## LiSr8Cu3(AsO4)7(SO4) in Pm
r²SCAN+U results
mass per unit volume: 4.11 g cm⁻³
energy relative to competing phases: 30 meV/atom

## LiGe10MoTe8Se4 (10-12) in P3m1
r²SCAN+rVV10 results
specific surface energy: 0.41 J/m^2

## ScNbCN (10-14) in R3m
r2SCAN results
specific surface energy: 1.44 J/m^2

## YAl2 in P6/mmm
r2SCAN results
magnetic moment per atom: 0.00 μ_B/atom

## SnGe4Si3 in I-42m
r²SCAN+rVV10 results
K0: 78 GPa

## Pr8BiV4O20(AsO4)3 in I-42m
HSE06 results
remark: 4f levels left out
calculated Eg: 3.76 eV

## Co2ZnGa4Ge in P2
r²SCAN+rVV10 results
magnetic moment per atom: 0.00 μ_B/atom

## LiYGe in P-62m
HSE06 results
calculated Eg: 0.00 eV

## NaAlSnP2 in R3m, (01-15) surface
r²SCAN+rVV10 results
remark: may be polar
specific surface energy: 0.67 J/m^2

## MgAl2Ge2 (10-10) in P-3m1
r2SCAN results
specific surface energy: 0.85 J/m^2

## RaHgTe2 in I4/mcm
r²SCAN+rVV10 results
E_form: -1.07 eV per atom

## In4TeSe5 in P2
r²SCAN+rVV10 results
magnetic moment per atom: 0.00 μ_B/atom

## AcVO3 in C2/c
HSE06 results
max. atomic moment: 1.48 μ_B
spontaneous magnetization: 0.00 T
ferromagnetic stabilization energy relative to the lowest competing magnetic order: -36 meV per magnetic atom

## SRO (SrRuO3) in Cmcm
r2SCAN results
mass per unit volume: 6.09 g cm⁻³
energy relative to competing phases: 106 meV/atom
cohesive energy Ec: 5.27 eV per atom
expt.: SrRuO3 (orthorhombic, Pnma): density 6.484 g/cm³

## Li4Ba3SrP4 (0001) in P-3m1
r2SCAN results
remark: may be polar
specific surface energy: 1.29 J/m^2

## YMgAlGeO6 in C2/c
r2SCAN results
E_form: -2.98 eV per atom